Compound, Space group, Case, Method, Remark, Result
Ga2AlN3, Imm2, N on Ga's site, r2SCAN with HSE06 band edges, -, transition level ε(2+/+) measured from the VBM 0.73 eV; transition level ε(2+/+) measured down from the CBM 3.03 eV; transition level ε(+/0) measured from the VBM 2.20 eV; transition level ε(+/0) measured down from the CBM 1.57 eV; transition level ε(0/-) measured from the VBM 2.21 eV; transition level ε(0/-) measured down from the CBM 1.56 eV
ZnScInS4 (001) surface, "Imma, no. 74", "a half layer of Zn termination above Sc2S4, from the bulk band edges", HSE, -, E_vac − E_CBM 4.13 eV
Ag2HfCl6, "P-31m, no. 162", -, HSE, -, calculated Eg (1L) 4.11 eV
MgSiP2, Pna21, Tb on Mg's site, r2SCAN with HSE06 band edges, -, number of unpaired electrons outside 4f shells in charge state +1 0.00; number of unpaired electrons outside 4f shells in charge state 0 1
BaIrF6, R-3, "(11-20) surface, ending in F over F, F and BaIr, from the bulk band edges", r²SCAN, -, ionization potential 6.99 eV
tetragonal CaWO4, -, Li_Ca defect, r2SCAN with HSE06 band edges, -, "ZPL of the conduction-band-to-defect transition (initial charge state 0) 4.69 eV; Franck-Condon shift dFC for capture of an electron by a center of charge 0 1.13 eV; mean energy of the phonons coupled to electron capture by a center of charge 0 64 meV; lower bound on the electron–phonon coupling strength (Huang–Rhys S) for electron capture at defect charge 0 17.6; classical activation energy for non-radiative electron capture by a centre of charge 0 2.80 eV; Eem (radiative e⁻ capture, initial charge 0) 3.56 eV"
Nd(SO4)(OH), "P2_1/c, no. 14", "V_O defect, 4e site (0.3, 0.67, 0.44)", r2SCAN with HSE06 band edges, 4f levels left out, transition level ε(2+/0) measured from the VBM 2.63 eV; transition level ε(2+/0) measured down from the CBM 4.76 eV; transition level ε(0/-) measured from the VBM 6.66 eV; transition level ε(0/-) measured down from the CBM 0.72 eV
Zn3In2F8, C2/m, -, r2SCAN+rVV10, -, energy per unit area required to peel a layer from the bulk 12.4 meV Å⁻²; E_exf 30 meV atom⁻¹; monolayer IP 6.19 eV; electron affinity of an isolated layer 2.26 eV
cubic Y2O3, -, F_O defect, DD-RSH-CAM, further charges may be stable, transition level ε(+/0) measured from the VBM 6.09 eV; transition level ε(+/0) measured down from the CBM 0.96 eV; transition level ε(0/-) measured from the VBM 6.70 eV; transition level ε(0/-) measured down from the CBM 0.35 eV
Ba2CoRuO6 (110) surface, "C2/m, no. 12", a half layer of Co termination above Ba, r2SCAN+U, -, energy of occupied surface states above the valence band maximum 0.21 eV; half the trace of the surface stress tensor (tensile positive) 0.1 N/m
GaAlO3, "R32, no. 155", "Mg_Al defect, Δμ at the growth limit of lowest defect ΔHf", r2SCAN with HSE06 band edges, -, energy of defect formation with the Fermi level at the gap centre 0.45 eV
Tl2SiS3, "P-1, no. 2", "V_Si defect, Δμ at the growth limit of lowest defect ΔHf", r2SCAN+rVV10 with HSE06 band edges, -, energy of defect formation with the Fermi level at the gap centre 0.76 eV
ZnO, "P6_3mc, no. 186", "vacancy-assisted diffusion of substitutional S on O sites, wurtzite, q = +2", r²SCAN, -, energy barrier for migration within the (0 0 1) plane 1.52 eV; energy of the highest-lying transition state in which the impurity atom moves 0.82 eV; upper bound on the 3D migration barrier 1.59 eV
scheelite-type yttrium orthovanadate, -, substitutional Mn on the Y site, r2SCAN with HSE06 band edges, -, no. of unpaired e⁻ (charge +4) 0.00; no. of unpaired e⁻ (charge +1) 3; no. of unpaired e⁻ (charge 0) 4; no. of unpaired e⁻ (charge -1) 5
C10H10N2S6Zn, "C2/c, no. 15", O_N defect, HSE, -, transition level ε(+/0) measured from the VBM 1.27 eV; transition level ε(+/0) measured down from the CBM 2.03 eV; transition level ε(0/-) measured from the VBM 2.48 eV; transition level ε(0/-) measured down from the CBM 0.82 eV
cubic In2O3, -, C_O-Zr_In complex, HSE, the host may rearrange around C_O–Zr_In(+5); C_O–Zr_In(+5) may not be converged, total magnetic moment in charge state +5 0 μB